Computed values

formula & space group & system & functional & lattice thermal conductivity along the most conductive direction at 100 K from the Boltzmann transport equation with HSE06 [W/mK] & directionally averaged lattice thermal conductivity κ$_L$ of the isotopically pure crystal at 100 K from the HSE06 phonon BTE [W/mK] & four-phonon scattering fraction for heat-carrying phonons at 100 K (BTE, HSE06) [%] & Λ$_{50}$ at 100 K (phonon BTE, HSE06) [nm] & a-axis lattice thermal conductivity at 100 K (BTE, HSE06) [W/mK] & κ$_{ph}$,b (100 K, HSE06 BTE) [W/mK] \\
\hline
orthorhombic CuBO$_3$ & No. 62 & temperature: 100 & HSE06 & 15.87 & 14.41 & 24.8 & 176.3 & 11.68 & 15.87 \\
tetragonal YLiF$_4$ & No. 125 & temperature: 100 & HSE06 & 45.77 & 38.34 & 1.0 & 162.2 & 45.77 & 45.77 \\